- hafnium oxide in Pca21, iridium at the hafnium position: hybrid DFT (HSE06) photoluminescence linewidth at 300 K for recombination of a conduction-band electron with the defect in charge state 0 0.67 eV
- wurtzite AlN in P63mc, N on Al's site, net spin 0 μB at charge 0 and 1 μB at charge -1, in a metastable form at charge 0: DD-r²SCAN trap level E_t − E_v (0/1−) 2.76 eV, trap depth E_c − E_t (0/1−) 3.89 eV
- Se-site Ag in free-standing 2H-WSe2 single layer: hybrid DFT (HSE06) (remark: such sites, shapes and spins missed their lab check) net spin polarization N_↑ − N_↓ in the +1 charge state 0.0 μB, shortest Ag–W bond length, charge state +1 2.85 Å, Bader net charge on silver in charge state +1 0.10 e, net spin polarization N_↑ − N_↓ in the 0 charge state 1 μB, shortest Ag–W bond length, charge state 0 2.81 Å, Bader net charge on silver in charge state 0 0.08 e
- amorphous In-Ga-Zn-O (In:Ga:Zn = 3:1:2), O atom (bonded to 2 In, 1 Ga and 2 Zn; to 1 In, 1 Ga and 2 Zn without the defect; 3.29 Å from the defect) at interstitial H (charge -1; as H on metal; nearest metals In at 1.7 Å, Ga at 1.9 Å, Zn at 2.9 Å, Ga at 3.0 Å and Ga at 3.2 Å): HSE06 on r²SCAN geometries (remark: such values missed their lab check; a learned potential made the glass; usually not the lowest form at this charge; the sign means little, as η is near 1) ¹⁷O QCC (C_Q) -1.74 MHz
- H2S on W(110) precovered with 0.5 ML O in threefold hollow sites, (2×1) cell, coverage 0.88 per nm², reacted: split into SH (on W) and H (on W), 1 S-H bond opened: rev-vdW-DF2 (remark: not checked against measurements; other products may be lower) reactive chemisorption energy, gas-phase reference (negative = exothermic) -1.90 eV
- Si vacancy close to the Si(001)/SiO2 interface in model no. 3, in Si, d = 4.8 Å from interface 2, site CN = 4 (Si), E_F − E_V(Si) = 0, referenced to Si: DFT (r2SCAN) (remark: one site in one model; a nearby site is lower; a lower state of another sort isn't counted; the defect moves or rebonds away from this site; the carrier is trapped on other atoms nearby; not converged with the cell's size; not checked against measurements) E_f (q = -2) 4.57 eV
- amorphous In-Zn-O with In:Zn = 5:1, In atom (bonded to 6 O at 2.13 to 2.32 Å) (the higher in coupling of 2 such), non-defective cell, melt-quench realization 1: r²SCAN with semicore states (remark: such values missed their lab check, which had only other elements; a learned potential made the glass) C_Q(¹¹⁵In) -159 MHz
- lone copper adatom at a close-packed step on Cu(100) whose edge has aluminum in every second site: transition-state theory on PBEsol with r²SCAN+rVV10's prefactor (remark: the same calculation in r2SCAN+rVV10 missed its lab check on barriers; the added element's arrangement is assumed; the prefactor is assumed, and may be tenfold off) exchange-mediated step-descent rate per path, 25 °C 620 s⁻¹, exchange-mediated step-descent rate per path, 100 °C 57000 s⁻¹, exchange-mediated step-descent rate per path, 250 °C 9.8e+06 s⁻¹, exchange-mediated step-descent rate per path, 400 °C 1.7e+08 s⁻¹
- La-doped anatase TiO2 with 2 La substituting for Ti and 1 oxygen vacancy per 16 formula units, lowest arrangement found, stress-free, space group Pm, the ideal anatase cell's axes a ≤ b, single domain at 0 K and fixed strain: DFT-LDA (remark: the same calculation in r2SCAN+rVV10 missed its lab check; the anatase cell is partly reconstructed; functionals give different space groups; the cell is polar, so this may be a frozen ferroelectric's response) minimum eigenvalue of the total (electronic + ionic) dielectric tensor 23.9, second-largest principal static dielectric constant 37.1, largest principal static dielectric constant 88.3
- clean Ru(0001), reaction aniline → C6H6N* + H* (by C-H scission), cell footprint 1.01 nm²: r²SCAN+rVV10 net Bader charge of the reacting C atom at the TS -0.22 e, net Bader charge of the reacting H atom at the TS -0.06 e
- the aqueous cleavage of the Ge-O bond of Ge(OH)2F-OSiH3 (a cluster model of SiGe's oxide) by H3PO4, 3 further explicit waters, etchant at 1 mol/L, associative path: ωB97M-V/C-PCM//B3LYP-D4 (remark: this method missed its lab check) overall free-energy barrier ΔG‡ (25 °C, largest climb from the reactants or any earlier minimum) 55.6 kJ mol⁻¹, log10 of the pseudo-first-order Eyring rate constant per bond in s⁻¹ at 25 °C and 1 mol/L etchant 3.1
- SiH(GeH3)2-SiH3/H2O etch reaction (SiGe cluster model, Si-Si bond breaking, aqueous), pure water, 3 explicit water molecules added, direct reaction, no adduct formed: ωB97M-V/SMD//B3LYP-D4 (remark: this method missed its lab check) electronic energy change on forming the reactant complex from the isolated reactants -23.3 kJ mol⁻¹, electronic energy of the first transition state relative to the separated reactants (Si-O forms, Si-Si breaks and H transfer) 107.2 kJ/mol, ΔE_el(INT, bond cleaved, new group on the central atom) vs. separated reactants 91.4 kJ mol⁻¹, electronic energy of TS2 (3 H transfers) relative to the separated reactants 95.5 kJ mol⁻¹, electronic energy of the product complex relative to the isolated reactants -75.4 kJ mol⁻¹
- the gas-phase reaction Ir(EtCp)(CO)2 → Ir(EtCp)(CO) + CO: a collision-limit estimate on PBE0-D3(BJ) (remark: not checked against measurements; a ground state's spin is unsure) log₁₀ of the upper-bound high-pressure-limit rate coefficient in s⁻¹ at 200 °C -14.1, log₁₀ of the upper-bound high-pressure-limit rate coefficient in s⁻¹ at 300 °C -8.3, log₁₀ of the upper-bound high-pressure-limit rate coefficient in s⁻¹ at 400 °C -4.3
- the aqueous reaction H2O + Si(OH)3(OSiH3) → SiH3(OH) + Si(OH)4, undissociated molecules at 1 mol/L in pure water, no explicit solvent: DLPNO-CCSD(T)/CBS//B3LYP-D4 plus ωB97M-V/SMD solvation (remark: checked against only a few measurements) G(products) − G(reactants) at 25 °C 7.1 kJ mol⁻¹
- dissociation of gaseous ZrF(NH2)⁻ into ZrF⁻ and NH2: ωB97M-V//ωB97X-D3(BJ) (remark: not checked against measurements) 0 K dissociation energy 4.24 eV
- amorphous In-Ga-Zn-O (In:Ga:Zn = 1:1:4), Zn atom (bonded to 4 O; 3.50 Å from the defect) at an O vacancy holding two H (charge +2; as one H on metal and a hydroxyl; the missing O was bonded to 1 In and 3 Zn; nearest metals Zn at 1.9 Å, Zn at 2.0 Å, Zn at 2.4 Å, In at 2.6 Å and Ga at 3.1 Å): HSE06 on r²SCAN geometries (remark: such values missed their lab check; a learned potential made the glass) ⁶⁷Zn quadrupole coupling constant (C_Q) 19.5 MHz